Calculated properties

Mg2CoCr3S8 (R-3m) | HSE | theoretical min. direct gap 2.26 eV